{"formula": "(001) CaZr2Ir2 surface", "sg": "I4/mmm", "case": "slab: large", "xc": "BEEF-vdW, on RPBE's structures", "ΔE_ads of H* (DFT, BEEF-vdW) [eV]": -0.72}
{"formula": "ordered Mg0.25Zn0.75O", "sg": "Pmn2_1", "xc": "G0W0@r2SCAN (with r2SCAN's spin-orbit coupling added)", "computed G0W0+SOC direct band gap [eV]": 3.81, "computed difference between the direct and fundamental band gaps (G0W0+SOC) [eV]": 0.00}
{"formula": "ordered ZnTe0.2Se0.8", "sg": "I-4", "xc": "r²SCAN", "heat of formation [eV per atom]": -0.78}
{"formula": "Rh3ZnAl2", "sg": "P-3m1", "xc": "r²SCAN", "modulus of elasticity in shear [GPa]": 112, "modulus of elasticity in tension [GPa]": 285}
{"formula": "Ta5W5Mo2", "sg": "C2/m", "xc": "r²SCAN", "atomic volume [A^3/atom]": 16.6}
{"formula": "ordered Zr0.5Ti0.5B", "sg": "Amm2", "xc": "r²SCAN", "modulus of elasticity in shear [GPa]": 150, "modulus of elasticity in tension [GPa]": 356}
{"formula": "(10-10) hexagonal Laves phase HoOs2 surface", "xc": "r²SCAN", "surface energy γ [J/m²]": 2.34}
{"formula": "PdV2O6", "sg": "C2/c", "xc": "r2SCANh", "atomic volume [A^3/atom]": 13.9}
{"formula": "Ta3S2", "sg": "I4/mmm", "xc": "r2SCAN+rVV10", "total magnetic moment per atom [μB/atom]": 0.00}
{"formula": "Nd5Ni2Bi", "sg": "I4/mcm", "xc": "r²SCAN", "atomic volume [A^3/atom]": 27.3}
{"formula": "Cu2ZnSiTe4", "sg": "I-4", "xc": "the study of doping limits (r2SCAN, against HSE06's band edges)", "depth of the n-type pinning level below the bottom of the conduction band [eV]": 0.82, "p-type pinning level E_pin − E_VBM [eV]": -0.07}
{"formula": "Sc4Bi3Te", "sg": "Cmmm", "case": "C at an interstitial site", "xc": "r2SCAN+rVV10", "relaxation volume Ω_rel of an interstitial carbon atom [Å³]": 18.4, "difference in total cell magnetic moment (with minus without one interstitial C atom) [μ_B]": 0.00}